Formula, Symmetry, Theory, Remark, Energy of mixing from VS2 and CrS2 in the P-3m1 structure [meV/atom]
Cr2 S6 V1, P-31m, DFT-LDA, doubtful: it includes the strain energy of another functional's geometry, 16.96